First-principles data

Within HSE06 + SOC, Si₀.₀₆₂₅Ge₀.₈₄₃₇₅Sn₀.₀₉₃₇₅/Zn₀.₅₆₂₅Cd₀.₄₃₇₅S₀.₆₈₇₅Se₀.₃₁₂₅ (substrate: Ge(110)) (remark: this method failed a lab check: barrier for electrons) is found to have a conduction band offset of Zn₀.₅₆₂₅Cd₀.₄₃₇₅S₀.₆₈₇₅Se₀.₃₁₂₅ with respect to Si₀.₀₆₂₅Ge₀.₈₄₃₇₅Sn₀.₀₉₃₇₅ of -0.090 eV.